formula; symmetry; functional; remark; highest optical phonon frequency at Γ [cm^-1]
YFeO₃; Pm3̄m, no. 221; DFT (PBE); without LO-TO splitting; 705